Computed values

r2SCAN + harmonic transition-state theory gives one additional C atom incorporated in an amorphous W$_4$N matrix (mean over cells, no tunneling) (remark: not checked against measurements; the glass itself settled at a site, which makes this unsure; a cell of the glass isn't fully settled; the settled glass's own saddles weren't calculated, which makes the barrier unsure; a most stable site has a host atom moved to another place, and a lower one may have been missed; for H in metallic glasses such barriers are mostly above the measured ones; a learned potential made the glass; may be off by several orders of magnitude) a log10 of the diffusivity in m²/s (25 °C) of -47.3, a log10 of the diffusivity in m²/s (100 °C) of -39.1 and a log10 of the diffusivity in m²/s (400 °C) of -24.6.
r2SCAN + harmonic transition-state theory predicts that interstitial P ($\mathrm{P_{i}}$) diffusion in hexagonal NbSi$_2$ (P6$_2$22) (on the way P takes a site of Si and pushes that atom out, in the fastest direction, along [001]) (remark: not checked against measurements; one saddle of the network is mostly a move of host atoms, with an assumed prefactor; most of the impurity would be trapped at vacancies, so a measured diffusivity would be lower) has a log10 of the diffusivity in m²/s (100 °C) of -17.3, a log10 of the diffusivity in m²/s (400 °C) of -12.6, a log10 of the diffusivity in m²/s (800 °C) of -10.3, an activation energy of diffusion (Arrhenius slope at 400 °C) of 0.79 eV and a log10 of the diffusion prefactor D0 in m²/s (400 °C) of -6.6.
r2SCAN + harmonic transition-state theory predicts that interstitial Cl ($\mathrm{Cl_{i}}$) diffusion in hexagonal MoP (P$\bar{6}$m2) (on the way Cl takes a site of P and pushes that atom out, in the fastest direction, along [001]) (remark: not checked against measurements; the small cell strains the saddle, raising its energy; one saddle of the network is mostly a move of host atoms, with an assumed prefactor; most of the impurity would be trapped at vacancies, so a measured diffusivity would be lower; reaching this path from the most stable site may cost more) has a log10 of the diffusivity in m²/s (100 °C) of -41.5, a log10 of the diffusivity in m²/s (400 °C) of -25.5, a log10 of the diffusivity in m²/s (800 °C) of -18.0, an activation energy of diffusion (Arrhenius slope at 400 °C) of 2.67 eV and a log10 of the diffusion prefactor D0 in m²/s (400 °C) of -5.5.
PBEsol + harmonic transition-state theory on rescaled r2SCAN geometries and vibrations predicts that interstitial O ($\mathrm{O_{i}}$) diffusion in orthorhombic ZrSi$_2$ (Cmcm) (in the fastest direction, along [100]) (remark: not checked against measurements; an unconverged hop may be higher; most of the impurity would be trapped at vacancies, so a measured diffusivity would be lower) has a log10 of the diffusivity in m²/s (100 °C) of -14.6, a log10 of the diffusivity in m²/s (400 °C) of -10.9, a log10 of the diffusivity in m²/s (800 °C) of -9.1, an activation energy of diffusion (Arrhenius slope at 400 °C) of 0.62 eV and a log10 of the diffusion prefactor D0 in m²/s (400 °C) of -6.2.
PBEsol + harmonic transition-state theory on rescaled r2SCAN geometries and vibrations gives interstitial P ($\mathrm{P_{i}}$) diffusion in hexagonal WC (P$\bar{6}$m2) (at rest P takes a site of C and pushes that atom out, in the fastest direction, within the (001) plane) (remark: not checked against measurements; the small cell strains the interstitial, raising its energy; the small cell strains the saddle, raising its energy; the barrier within one plane is at rougher settings; one saddle of the network is mostly a move of host atoms, with an assumed prefactor; one hop wasn't confirmed by a DFT saddle, so a barrier may be higher; most of the impurity would be trapped at vacancies, so a measured diffusivity would be lower) a log10 of the diffusivity in m²/s (100 °C) of -31.3, a log10 of the diffusivity in m²/s (400 °C) of -20.5, a log10 of the diffusivity in m²/s (800 °C) of -15.5, an activation energy of diffusion (Arrhenius slope at 400 °C) of 1.79 eV and a log10 of the diffusion prefactor D0 in m²/s (400 °C) of -7.1.
r2SCAN+rVV10 + harmonic transition-state theory on rescaled r2SCAN geometries and vibrations predicts that interstitial Cl ($\mathrm{Cl_{i}}$) diffusion in hexagonal TiB$_2$ (P6/mmm) (in the slowest direction, along [001]) (remark: not checked against measurements; the barrier for three-dimensional diffusion is at rougher settings; one hop wasn't confirmed by a DFT saddle, so a barrier may be higher; most of the impurity would be trapped at vacancies, so a measured diffusivity would be lower) has a log10 of the diffusivity in m²/s (100 °C) of -35.7, a log10 of the diffusivity in m²/s (400 °C) of -22.5, a log10 of the diffusivity in m²/s (800 °C) of -16.4, an activation energy of diffusion (Arrhenius slope at 400 °C) of 2.20 eV and a log10 of the diffusion prefactor D0 in m²/s (400 °C) of -6.1.
PBEsol + harmonic transition-state theory on rescaled r2SCAN geometries and vibrations gives interstitial N ($\mathrm{N_{i}}$) diffusion in hexagonal Os (P6$_3$/mmc) (in the fastest direction, along [001]) (remark: the same calculation in r2SCAN missed its lab check on diffusivities; reaching this path from the most stable site may cost more) a log10 of the diffusivity in m²/s (100 °C) of -21.8, a log10 of the diffusivity in m²/s (400 °C) of -14.9, a log10 of the diffusivity in m²/s (800 °C) of -11.8, an activation energy of diffusion (Arrhenius slope at 400 °C) of 1.14 eV and a log10 of the diffusion prefactor D0 in m²/s (400 °C) of -6.4.
r2SCAN + harmonic transition-state theory gives interstitial B ($\mathrm{B_{i}}$) diffusion in orthorhombic Ni$_2$Si (Pnma) (in the fastest direction, along [010]) (remark: not checked against measurements; most of the impurity would be trapped at vacancies, so a measured diffusivity would be lower; reaching this path from the most stable site may cost more) a log10 of the diffusivity in m²/s (100 °C) of -13.6, a log10 of the diffusivity in m²/s (400 °C) of -10.6, a log10 of the diffusivity in m²/s (800 °C) of -9.2, an activation energy of diffusion (Arrhenius slope at 400 °C) of 0.50 eV and a log10 of the diffusion prefactor D0 in m²/s (400 °C) of -6.8.
RPBE + harmonic transition-state theory on rescaled r2SCAN geometries and vibrations predicts that P migration by the interstitial mechanism in TiSi2 (Cmcm) (at rest P takes a site of Si and pushes that atom out, in the fastest direction, along [001]) (remark: not checked against measurements; the lowest interstitial has a host atom off its site, which may take a high barrier to reach; in the undisturbed crystal it would dissolve less, bind to vacancies more strongly and perhaps move faster; one saddle of the network is mostly a move of host atoms, with an assumed prefactor; a lower path may have been missed; most of the impurity would be trapped at vacancies, so a measured diffusivity would be lower; reaching this path from the most stable site may cost more) has a log10 of the diffusivity in m²/s (100 °C) of -17.3, a log10 of the diffusivity in m²/s (400 °C) of -12.9, a log10 of the diffusivity in m²/s (800 °C) of -10.9, an activation energy of diffusion (Arrhenius slope at 400 °C) of 0.73 eV and a log10 of the diffusion prefactor D0 in m²/s (400 °C) of -7.5.
r2SCAN + harmonic transition-state theory predicts that interstitial O ($\mathrm{O_{i}}$) diffusion in hexagonal Ti$_3$SiC$_2$ (P6$_3$/mmc) (at rest O takes a site of C and pushes that atom out, in the slowest direction, along [001]) (remark: not checked against measurements; the lowest interstitial has a host atom off its site, which may take a high barrier to reach; most of the impurity would be trapped at vacancies, so a measured diffusivity would be lower; reaching this path from the most stable site may cost more) has a log10 of the diffusivity in m²/s (100 °C) of -76.9, a log10 of the diffusivity in m²/s (400 °C) of -45.1, a log10 of the diffusivity in m²/s (800 °C) of -30.5, an activation energy of diffusion (Arrhenius slope at 400 °C) of 5.27 eV and a log10 of the diffusion prefactor D0 in m²/s (400 °C) of -5.7.
r2SCAN+rVV10 + harmonic transition-state theory on rescaled r2SCAN geometries and vibrations predicts that interstitial Cl ($\mathrm{Cl_{i}}$) diffusion in tetragonal AlTiN$_2$ (I4$_1$/amd) (at rest Cl takes a site of N and pushes that atom out, in the slowest direction, along [001]) (remark: not checked against measurements; the small cell strains the interstitial, raising its energy; the small cell strains the saddle, raising its energy; a lower path may have been missed; most of the impurity would be trapped at vacancies, so a measured diffusivity would be lower) has a log10 of the diffusivity in m²/s (100 °C) of -60.6, a log10 of the diffusivity in m²/s (400 °C) of -36.5, a log10 of the diffusivity in m²/s (800 °C) of -25.4, an activation energy of diffusion (Arrhenius slope at 400 °C) of 3.99 eV and a log10 of the diffusion prefactor D0 in m²/s (400 °C) of -6.7.
r2SCAN + harmonic transition-state theory predicts that F migration by the interstitial mechanism in WSi2 (I4/mmm) (in the slowest direction, along [001]) (remark: not checked against measurements; most of the impurity would be trapped at vacancies, so a measured diffusivity would be lower) has a log10 of the diffusivity in m²/s (100 °C) of -14.9, a log10 of the diffusivity in m²/s (400 °C) of -11.0, a log10 of the diffusivity in m²/s (800 °C) of -9.4, an activation energy of diffusion (Arrhenius slope at 400 °C) of 0.62 eV and a log10 of the diffusion prefactor D0 in m²/s (400 °C) of -6.4.
RPBE + harmonic transition-state theory on rescaled r2SCAN geometries and vibrations gives interstitial P ($\mathrm{P_{i}}$) diffusion in tetragonal MoSi$_2$ (I4/mmm) (on the way P takes a site of Si and pushes that atom out, in the slowest direction, within the (001) plane) (remark: not checked against measurements; most of the impurity would be trapped at vacancies, so a measured diffusivity would be lower) a log10 of the diffusivity in m²/s (100 °C) of -25.3, a log10 of the diffusivity in m²/s (400 °C) of -17.0, a log10 of the diffusivity in m²/s (800 °C) of -13.1, an activation energy of diffusion (Arrhenius slope at 400 °C) of 1.38 eV and a log10 of the diffusion prefactor D0 in m²/s (400 °C) of -6.7.
r2SCAN + harmonic transition-state theory predicts that interstitial I ($\mathrm{I_{i}}$) diffusion in hexagonal TaN (P$\bar{6}$2m) (at rest I takes a site of N and pushes that atom out, in the fastest direction, along [001]) (remark: not checked against measurements; the small cell strains the interstitial, raising its energy; the small cell strains the saddle, raising its energy; one saddle of the network is mostly a move of host atoms, with an assumed prefactor; a lower path may have been missed; most of the impurity would be trapped at vacancies, so a measured diffusivity would be lower) has a log10 of the diffusivity in m²/s (100 °C) of -60.4, a log10 of the diffusivity in m²/s (400 °C) of -36.6, a log10 of the diffusivity in m²/s (800 °C) of -25.6, an activation energy of diffusion (Arrhenius slope at 400 °C) of 3.95 eV and a log10 of the diffusion prefactor D0 in m²/s (400 °C) of -7.1.
RPBE + harmonic transition-state theory on rescaled r2SCAN geometries and vibrations gives one additional Ar atom incorporated in an amorphous TaN matrix (mean over cells, no tunneling) (remark: not checked against measurements; a saddle's energy may be too low, if the glass itself settled; leaves out a cell with no converged saddle; for H in metallic glasses such barriers are mostly above the measured ones; a learned potential made the glass; may be off by several orders of magnitude) a log10 of the diffusivity in m²/s (25 °C) of -92.6, a log10 of the diffusivity in m²/s (100 °C) of -75.4 and a log10 of the diffusivity in m²/s (400 °C) of -45.0.
r2SCAN + harmonic transition-state theory gives an extra H atom in amorphous Ta50Si20N30 (mean over cells, no tunneling) (remark: not checked against measurements; for H in metallic glasses such barriers are mostly above the measured ones; a learned potential made the glass; may be off by several orders of magnitude) a log10 of the diffusivity in m²/s (25 °C) of -24.1, a log10 of the diffusivity in m²/s (100 °C) of -20.5 and a log10 of the diffusivity in m²/s (400 °C) of -14.1.
RPBE + harmonic transition-state theory on rescaled r2SCAN geometries and vibrations predicts that N migration by the interstitial mechanism in Ta2AlC (P63/mmc) (in the fastest direction, within the (001) plane) (remark: not checked against measurements; one saddle of the network is mostly a move of host atoms, with an assumed prefactor) has a log10 of the diffusivity in m²/s (100 °C) of -39.7, a log10 of the diffusivity in m²/s (400 °C) of -24.6, a log10 of the diffusivity in m²/s (800 °C) of -17.6, an activation energy of diffusion (Arrhenius slope at 400 °C) of 2.51 eV and a log10 of the diffusion prefactor D0 in m²/s (400 °C) of -5.8.
r2SCAN + harmonic transition-state theory predicts that interstitial H ($\mathrm{H_{i}}$) diffusion in tetragonal TaTiN$_2$ (I4$_1$/amd) (no tunneling, in the fastest direction, within the (001) plane) (remark: not checked against measurements; the real crystal is probably full of vacancies, unlike this ideal one; most of the impurity would be trapped at vacancies, so a measured diffusivity would be lower) has a log10 of the diffusivity in m²/s (100 °C) of -16.3, a log10 of the diffusivity in m²/s (400 °C) of -12.0, a log10 of the diffusivity in m²/s (800 °C) of -9.9, an activation energy of diffusion (Arrhenius slope at 400 °C) of 0.72 eV and a log10 of the diffusion prefactor D0 in m²/s (400 °C) of -6.6.
r2SCAN + harmonic transition-state theory predicts that one additional O atom incorporated in an amorphous Ta$_{50}$Si$_{20}$N$_{30}$ matrix (mean over cells, no tunneling) (remark: not checked against measurements; a most stable site has a host atom moved to another place, and a lower one may have been missed; the glass itself settled at a site, which makes this unsure; a site's energy may be too low, if the glass itself settled; for H in metallic glasses such barriers are mostly above the measured ones; a learned potential made the glass; may be off by several orders of magnitude) has a log10 of the diffusivity in m²/s (25 °C) of -49.4, a log10 of the diffusivity in m²/s (100 °C) of -40.8 and a log10 of the diffusivity in m²/s (400 °C) of -25.6.
PBEsol + harmonic transition-state theory on rescaled r2SCAN geometries and vibrations gives one additional O atom incorporated in an amorphous Ti$_{38}$B$_{25}$N$_{37}$ matrix (mean over cells, no tunneling) (remark: not checked against measurements; a cell of the glass isn't fully settled; the settled glass's own saddles weren't calculated, which makes the barrier unsure; mostly host atoms move at a saddle, so the prefactor is poor; a most stable site has a host atom moved to another place, and a lower one may have been missed; a site's energy may be too low, if the glass itself settled; for H in metallic glasses such barriers are mostly above the measured ones; a learned potential made the glass; may be off by several orders of magnitude) a log10 of the diffusivity in m²/s (25 °C) of -62.1, a log10 of the diffusivity in m²/s (100 °C) of -51.0 and a log10 of the diffusivity in m²/s (400 °C) of -31.3.
RPBE + harmonic transition-state theory on rescaled r2SCAN geometries and vibrations predicts that one additional S atom incorporated in an amorphous TiSi matrix (mean over cells, no tunneling) (remark: not checked against measurements; a site's energy may be too low, if the glass itself settled; a most stable site has a host atom moved to another place, and a lower one may have been missed; one hop may have a higher saddle; an unconverged hop may be higher; for H in metallic glasses such barriers are mostly above the measured ones; a learned potential made the glass; may be off by several orders of magnitude) has a log10 of the diffusivity in m²/s (25 °C) of -49.4, a log10 of the diffusivity in m²/s (100 °C) of -40.8 and a log10 of the diffusivity in m²/s (400 °C) of -25.6.
RPBE + harmonic transition-state theory on rescaled r2SCAN geometries and vibrations gives one additional H atom incorporated in an amorphous Ru$_{37}$Ta$_{37}$N$_{26}$ matrix (mean over cells, no tunneling) (remark: not checked against measurements; for H in metallic glasses such barriers are mostly above the measured ones; a learned potential made the glass; may be off by several orders of magnitude) a log10 of the diffusivity in m²/s (25 °C) of -19.1, a log10 of the diffusivity in m²/s (100 °C) of -16.5 and a log10 of the diffusivity in m²/s (400 °C) of -12.1.
r2SCAN+rVV10 + harmonic transition-state theory on rescaled r2SCAN geometries and vibrations predicts that interstitial C ($\mathrm{C_{i}}$) diffusion in hexagonal Hf (P6$_3$/mmc) (in the fastest direction, nearly isotropic) (remark: the same calculation in r2SCAN missed its lab check on diffusivities) has a log10 of the diffusivity in m²/s (100 °C) of -44.9, a log10 of the diffusivity in m²/s (400 °C) of -27.3, a log10 of the diffusivity in m²/s (800 °C) of -19.2, an activation energy of diffusion (Arrhenius slope at 400 °C) of 2.92 eV and a log10 of the diffusion prefactor D0 in m²/s (400 °C) of -5.5.
r2SCAN + harmonic transition-state theory predicts that interstitial I ($\mathrm{I_{i}}$) diffusion in cubic AlNi (Pm$\bar{3}$m) (at rest I takes a site of Al and pushes that atom out) (remark: not checked against measurements; the lowest interstitial has a host atom off its site, which may take a high barrier to reach; the small cell strains the interstitial, raising its energy; the small cell strains the saddle, raising its energy; one saddle of the network is mostly a move of host atoms, with an assumed prefactor; most of the impurity would be trapped at vacancies, so a measured diffusivity would be lower; reaching this path from the most stable site may cost more) has a log10 of the diffusivity in m²/s (100 °C) of -17.1, a log10 of the diffusivity in m²/s (400 °C) of -13.1, a log10 of the diffusivity in m²/s (800 °C) of -11.3, an activation energy of diffusion (Arrhenius slope at 400 °C) of 0.65 eV and a log10 of the diffusion prefactor D0 in m²/s (400 °C) of -8.2.
RPBE + harmonic transition-state theory on rescaled r2SCAN geometries and vibrations predicts that B migration by the interstitial mechanism in W (Pm-3n) (remark: the same calculation in r2SCAN missed its lab check on diffusivities) has a log10 of the diffusivity in m²/s (100 °C) of -15.1, a log10 of the diffusivity in m²/s (400 °C) of -11.3, a log10 of the diffusivity in m²/s (800 °C) of -9.6, an activation energy of diffusion (Arrhenius slope at 400 °C) of 0.63 eV and a log10 of the diffusion prefactor D0 in m²/s (400 °C) of -6.6.
PBEsol + harmonic transition-state theory on rescaled r2SCAN geometries and vibrations gives interstitial B ($\mathrm{B_{i}}$) diffusion in cubic Nb (Im$\bar{3}$m) (remark: the same calculation in r2SCAN missed its lab check on diffusivities) a log10 of the diffusivity in m²/s (100 °C) of -18.5, a log10 of the diffusivity in m²/s (400 °C) of -13.2, a log10 of the diffusivity in m²/s (800 °C) of -10.7, an activation energy of diffusion (Arrhenius slope at 400 °C) of 0.88 eV and a log10 of the diffusion prefactor D0 in m²/s (400 °C) of -6.6.
PBEsol + harmonic transition-state theory on rescaled r2SCAN geometries and vibrations predicts that interstitial Cl ($\mathrm{Cl_{i}}$) diffusion in cubic Au (Fm$\bar{3}$m) (remark: not checked against measurements; the small cell strains the interstitial, raising its energy; the small cell strains the saddle, raising its energy; the barrier differs much at the rougher settings that chose the path; most of the impurity would be trapped at vacancies, so a measured diffusivity would be lower) has a log10 of the diffusivity in m²/s (100 °C) of -12.3, a log10 of the diffusivity in m²/s (400 °C) of -9.5, a log10 of the diffusivity in m²/s (800 °C) of -8.2, an activation energy of diffusion (Arrhenius slope at 400 °C) of 0.47 eV and a log10 of the diffusion prefactor D0 in m²/s (400 °C) of -5.9.
RPBE + harmonic transition-state theory on rescaled r2SCAN geometries and vibrations gives one additional F atom incorporated in an amorphous Ru$_{37}$Ta$_{37}$N$_{26}$ matrix (mean over cells, no tunneling) (remark: not checked against measurements; mostly host atoms move at a saddle, so the prefactor is poor; a most stable site has a host atom moved to another place, and a lower one may have been missed; for H in metallic glasses such barriers are mostly above the measured ones; a learned potential made the glass; may be off by several orders of magnitude) a log10 of the diffusivity in m²/s (25 °C) of -52.3, a log10 of the diffusivity in m²/s (100 °C) of -43.1 and a log10 of the diffusivity in m²/s (400 °C) of -26.9.